First-principles data

Q: What does transition-state theory on rev-vdW-DF2//r²SCAN+rVV10 (no better than guessing on published processes) give for the initial uptake of HfI4 with no inhibitor on bare W(110) versus amorphous Si3N4 with 4.3 NH2 and 4.3 NH per nm² (precursor pressure of 10 Pa) (remark: this method missed its lab check on sticking probabilities; first steps on ideal surfaces, not a film's selectivity; one patch of a glass that a learned potential made; the slab has a lower form; this approach missed its lab check on selectivity; uptake on Si3N4 may be too high; uptake on W(110) may be too high)?
A: The log10 of the relative uptake rate on W(110) versus Si3N4 at 150 °C is 0.0, the log10 of the relative uptake rate on W(110) versus Si3N4 at 250 °C is 0.0 and the log10 of the relative uptake rate on W(110) versus Si3N4 at 350 °C is 0.0.